{"formula": "amorphous GaZnO_x (Ga/Zn = 1/2)", "case": "24 Ga atoms, quenched sample no. 5, free of defects", "xc": "r2SCAN", "remark": "not checked against measurements; a learned potential made the glass", "site-to-site standard deviation of the initial-state gallium 1s core-level shift [eV]": 0.24, "minimum initial-state Ga 1s binding energy shift relative to the mean [eV]": -0.35, "most positive initial-state Ga 1s chemical shift from the average binding energy of these gallium atoms [eV]": 0.48}